Calculated properties

Task: estimate the r²SCAN result for an O atom (bonded to 2 In and 1 Ga; 3.97 Å from the defect) at an O vacancy (charge +2; the missing O was bonded to 4 In; nearest metals In at 2.2 Å, In at 2.5 Å, In at 2.5 Å, In at 2.6 Å and In at 3.1 Å) in non-crystalline In–Ga–Zn oxide with [In]:[Ga]:[Zn] = 4:1:1 (remark: such values missed their lab check; a learned potential made the glass).
Answer: ¹⁷O quadrupole coupling C_Q (eQV_zz/h) 5.45 MHz and EFG asymmetry parameter η 0.15

Task: estimate the r²SCAN result for an O atom (of a hydroxyl; neighbours In at 2.09 Å (which has 4 O), In at 2.35 Å (7 O), In at 2.53 Å (6 O); H at 0.974 Å; 0.97 Å from the defect) at interstitial H (charge -1; as a hydroxyl; nearest metals Ga at 2.3 Å, In at 2.4 Å, In at 2.5 Å, In at 2.7 Å and In at 2.8 Å) in non-crystalline In-Ga oxide of metal composition In:Ga = 2:1 (remark: such values missed their lab check; a learned potential made the glass; it may ionize in a larger cell; metals trap two of the electrons, and in HSE06 such forms are almost never as stable as charge +1; the sign means little, as η is near 1).
Answer: ¹⁷O quadrupole coupling C_Q (eQV_zz/h) -3.55 MHz and EFG asymmetry parameter η 0.89

Q: What does HSE06 on r²SCAN geometries give for an O atom (bonded to 1 In, 1 Ga and 1 Zn; to 1 In, 2 Ga and 1 Zn without the defect; 2.06 Å from the defect) at an O vacancy (charge +2; the missing O was bonded to 1 In, 1 Ga and 1 Zn; nearest metals Zn at 1.8 Å, Ga at 2.0 Å, In at 2.6 Å, In at 3.3 Å and In at 3.4 Å) in amorphous In-Ga-Zn oxide (In:Ga:Zn = 3:1:2) (remark: such values missed their lab check; a learned potential made the glass; the structure isn't a minimum in HSE06)?
A: The ¹⁷O quadrupole coupling C_Q (eQV_zz/h) is 6.59 MHz.

Q: What does HSE06 on r²SCAN geometries give for an O atom (bonded to 1 In and 3 Zn; 2.97 Å from the defect) at an O vacancy (charge +2; the missing O was bonded to 2 In and 2 Zn; nearest metals Zn at 2.1 Å, Zn at 2.5 Å, In at 2.5 Å, Zn at 2.9 Å and In at 2.9 Å) in amorphous In-Zn oxide (In:Zn = 1:3) (remark: such values missed their lab check; a learned potential made the glass; includes a lasting rearrangement of the glass)?
A: The ¹⁷O quadrupole coupling C_Q (eQV_zz/h) is -2.00 MHz.

Task: estimate the r²SCAN result for an O atom (bonded to 2 In and 2 Ga; 3.49 Å from the defect) at an O vacancy holding one H (charge -1; as H on metal; the missing O was bonded to 2 In, 1 Ga and 1 Zn; nearest metals In at 1.7 Å, Zn at 2.2 Å, Ga at 2.3 Å, In at 3.1 Å and Ga at 3.4 Å) in non-crystalline In–Ga–Zn oxide with [In]:[Ga]:[Zn] = 2:3:1 (remark: such values missed their lab check; a learned potential made the glass; it may ionize in a larger cell; metals trap two of the electrons, and in HSE06 such forms are almost never as stable as charge +1).
Answer: ¹⁷O quadrupole coupling C_Q (eQV_zz/h) 3.67 MHz and EFG asymmetry parameter η 0.61

Task: estimate the r²SCAN result for an O atom (bonded to 2 In and 1 Ga; 2.58 Å from the defect) at interstitial H (charge -1; as H on metal; nearest metals Zn at 1.6 Å, Ga at 1.8 Å, In at 2.8 Å, In at 3.1 Å and In at 3.3 Å) in amorphous In-Ga-Zn oxide (In:Ga:Zn = 2:1:2) (remark: such values missed their lab check; a learned potential made the glass; usually not the lowest form at this charge).
Answer: ¹⁷O quadrupole coupling C_Q (eQV_zz/h) 5.55 MHz and EFG asymmetry parameter η 0.35

Q: What does HSE06 on r²SCAN geometries give for an O atom (neighbours Ga at 1.82 Å (which has 4 O), Zn at 1.91 Å (3 O), Zn at 2.04 Å (5 O); 3.03 Å from the defect) at an O vacancy holding one H (charge -1; as H on metal; the missing O was bonded to 3 In and 1 Zn; nearest metals Zn at 2.1 Å, In at 2.3 Å, In at 2.5 Å, In at 2.5 Å and In at 2.8 Å) in underdense amorphous InGaZnO4 of density 5.53 g/cm³ (remark: such values missed their lab check; a learned potential made the glass; it may ionize in a larger cell; metals trap two of the electrons, and in HSE06 such forms are almost never as stable as charge +1; the sign means little, as η is near 1)?
A: The ¹⁷O quadrupole coupling C_Q (eQV_zz/h) is 4.66 MHz and the EFG asymmetry parameter η is 0.99.

Task: estimate the r²SCAN result for an O atom (bonded to 3 Ga; 3.08 Å from the defect) at an O vacancy holding one H (charge -1; as H on metal; the missing O was bonded to 4 Ga; nearest metals Ga at 1.4 Å, Ga at 1.8 Å, Ga at 2.3 Å, Ga at 2.5 Å and Ga at 3.3 Å) in amorphous In-Ga oxide (In:Ga = 1:5) (remark: such values missed their lab check; a learned potential made the glass; it may ionize in a larger cell; metals trap two of the electrons, and in HSE06 such forms are almost never as stable as charge +1).
Answer: ¹⁷O quadrupole coupling C_Q (eQV_zz/h) 5.21 MHz and EFG asymmetry parameter η 0.24

Task: estimate the HSE06 on r²SCAN geometries result for an O atom (bonded to 2 In and 2 Ga; 2.89 Å from the defect) at an O vacancy (charge +2; the missing O was bonded to 1 In and 3 Ga; nearest metals Ga at 1.8 Å, Ga at 2.3 Å, In at 2.8 Å, Ga at 3.2 Å and Ga at 3.5 Å) in non-crystalline In-Ga oxide of metal composition In:Ga = 1:2 (remark: such values missed their lab check; a learned potential made the glass).
Answer: ¹⁷O quadrupole coupling C_Q (eQV_zz/h) 3.37 MHz

Q: What does HSE06 on r²SCAN geometries give for an O atom (bonded to 3 Ga; 2.75 Å from the defect) at an O vacancy holding one H (charge +1; as H on metal; the missing O was bonded to 3 Ga; nearest metals Ga at 1.6 Å, Ga at 1.9 Å, Ga at 3.0 Å, Ga at 3.2 Å and Ga at 3.6 Å) in non-crystalline Ga-Zn oxide of metal composition Ga:Zn = 5:1 (remark: such values missed their lab check; a learned potential made the glass; includes a lasting rearrangement of the glass)?
A: The ¹⁷O quadrupole coupling C_Q (eQV_zz/h) is 5.33 MHz.

Task: estimate the LAK on r²SCAN geometries result for an O atom (bonded to 3 In and 1 Zn; 3.72 Å from the defect) at interstitial H (charge -1; as a hydroxyl; nearest metals In at 2.4 Å, In at 2.5 Å, Zn at 2.6 Å, In at 2.7 Å and In at 2.8 Å) in amorphous In-Zn oxide (In:Zn = 2:1) (remark: such values missed their lab check; a learned potential made the glass; it may ionize in a larger cell; metals trap two of the electrons, and in HSE06 such forms are almost never as stable as charge +1; includes a lasting rearrangement of the glass).
Answer: ¹⁷O quadrupole coupling C_Q (eQV_zz/h) 2.54 MHz

Task: estimate the LAK on r²SCAN geometries result for an O atom (bonded to 1 In and 3 Zn; 3.31 Å from the defect) at interstitial H (charge +1; as a hydroxyl; nearest metals Ga at 2.4 Å, In at 2.5 Å, Zn at 2.6 Å, Zn at 2.7 Å and In at 3.2 Å) in amorphous In-Ga-Zn oxide (In:Ga:Zn = 2:1:3) (remark: such values missed their lab check; a learned potential made the glass; includes a lasting rearrangement of the glass).
Answer: ¹⁷O quadrupole coupling C_Q (eQV_zz/h) -1.85 MHz